Within PBEsol on HSE06 geometries, Al on Si's site next to C on Si's site in 3C-SiC (F-43m) (3C polytype, charge 0, spin 1/2, about Cs symmetry, nucleus: Si with 4 C at 1.88 to 1.93 Å, 3.31 Å from the atom with the most spin, mean of 2 alike) (remark: the isotropic part lacks core polarization) is found to have an isotropic hyperfine interaction with the ²⁹Si nucleus of 3.82 MHz and a b(²⁹Si) (A∥ = a + 2b) of -0.18 MHz. The sulfur-sulfur pair (S_Si–S_Si) in elemental silicon (charge +1, spin 1/2, about D3d symmetry, nucleus: Si with 4 Si at 2.35 to 2.37 Å, 5.91 Å from the atom with the most spin, mean of 12 alike) was studied in PBEsol on HSE06 geometries (remark: probably depends on the cell's size; sensitive to the k-mesh; the isotropic part lacks core polarization), where its isotropic hyperfine interaction with the ²⁹Si nucleus equals -10.4 MHz and its b(²⁹Si) (A∥ = a + 2b) equals -0.30 MHz.